{"compound": "PbSiC2", "space_group": "No. 156", "system": "(11-20) face, 3.4 Å thick film", "method": "rSCAN", "VBM depth below vacuum [eV]": 5.0}